formula, symmetry, theory, result, lab value
ordered HgS0.4Se0.2Te0.4, No. 160, r2SCAN, crystal density 7.658 g/cm3; mean nearest-neighbour distance 2.666 Å; lattice parameter a 4.409 Å; unit-cell edge length c 54.13 Å; mean Hg-site bond distance (CN = 4) 2.707 Å, -
AlAgPdHf, No. 216, r2SCAN, crystal density 10.31 g/cm3; mean nearest-neighbour distance 2.800 Å; lattice parameter a 6.466 Å; mean Al-site bond distance (CN = 8) 2.800 Å, -
Al3TaO7, C2221, r2SCAN, crystal density 5.626 g/cm3; mean nearest-neighbour distance 1.868 Å; lattice parameter a 7.296 Å; unit-cell edge length b 9.507 Å; unit-cell edge length c 6.364 Å; average Al-site bond length (first coordination sphere) 2.100 Å, -
PbMgSe2, No. 164, PBEsol, crystal density 6.586 g/cm3; mean nearest-neighbour distance 2.841 Å; lattice parameter a 4.037 Å; unit-cell edge length c 6.956 Å; mean Pb-site bond distance (CN = 6) 3.063 Å, -
MoNb3S8, No. 160, r2SCAN+D3(BJ), crystal density 4.612 g/cm3; mean nearest-neighbour distance 2.435 Å; lattice parameter a 6.595 Å; unit-cell edge length c 18.10 Å; mean bond length at the Mo site for 6-fold coordination 2.427 Å; mean bond length at the Nb site for 6-fold coordination 2.462 Å, -
AgInSb2, Pmm2, r2SCAN, crystal density 7.915 g/cm3; mean nearest-neighbour distance 3.097 Å; lattice parameter a 3.220 Å; unit-cell edge length b 3.501 Å; unit-cell edge length c 8.676 Å; average Sb-site bond length (first coordination sphere) 3.409 Å, -
ScVO2Cl2, Pmm2, r2SCAN+D3(BJ), crystal density 3.169 g/cm3; mean nearest-neighbour distance 2.155 Å; mean bond length at the Sc site for 4-fold coordination 2.079 Å; mean bond length at the V site for 4-fold coordination 2.048 Å, -
SnMgSe3, No. 148, r2SCAN, crystal density 5.120 g/cm3; mean nearest-neighbour distance 2.669 Å; lattice parameter a 6.813 Å; unit-cell edge length c 18.39 Å; mean Sn-site bond distance (CN = 6) 2.714 Å, -
MgYScAu2, I-4m2, r2SCAN, crystal density 8.241 g/cm3; mean nearest-neighbour distance 2.850 Å; lattice parameter a 4.199 Å; unit-cell edge length c 12.62 Å; mean Au-site bond distance (CN = 5) 2.753 Å, -
AsSCl, No. 186, rev-vdW-DF2, crystal density 3.475 g/cm3; mean nearest-neighbour distance 2.564 Å; lattice parameter a 3.627 Å; unit-cell edge length c 11.95 Å; mean S-site bond distance (CN = 3) 2.494 Å, -
Na2KN9, No. 12, PBEsol, crystal density 1.808 g/cm3; mean nearest-neighbour distance 1.537 Å; lattice parameter a 6.591 Å; unit-cell edge length b 11.44 Å; unit-cell edge length c 5.578 Å; conventional unit-cell parameter β 112.7 deg, -
Ru2Si3, P-3m1, r2SCAN, crystal density 6.814 g/cm3; mean nearest-neighbour distance 2.400 Å; lattice parameter a 4.016 Å; unit-cell edge length c 4.997 Å; mean Ru-site bond distance (CN = 11) 2.581 Å, Ru2Si3 (Pbcn): density 6.96 g/cm³ (300 K)